crystal, space group, functional, remark, calculated least direct gap [eV], calculated band gap with spin-orbit coupling [eV], calculated least direct gap with spin-orbit coupling [eV]
trigonal KErSnCl6, No. 149, hybrid DFT (HSE06), 4f levels left out, 4.80, 4.62, 4.63